Simulation summary

crystal  system  theory  remark  result
amorphous InGaZnO_x (In/Ga/Zn molar ratio 1/2/1)  O atom (bonded to 1 In and 2 Ga at 1.85 to 2.23 Å) (the higher in coupling of 2 such), pristine structure from quench run 1  HSE06 on r2SCAN geometries  such values missed their lab check; a learned potential made the glass  quadrupole coupling C_Q of ¹⁷O 5.06 MHz
low-density a-InGaZnO4 model with ρ = 5.24 g·cm⁻³  O atom (bonded to 2 In and 2 Zn; 3.54 Å from the defect) at an O vacancy (charge 0; the missing O was bonded to 2 In and 1 Zn; nearest metals In at 1.6 Å, In at 1.7 Å, Zn at 2.2 Å, Ga at 3.2 Å and Zn at 3.3 Å)  r2SCAN  such values missed their lab check; a learned potential made the glass  quadrupole coupling C_Q of ¹⁷O -1.87 MHz; field-gradient asymmetry η 0.31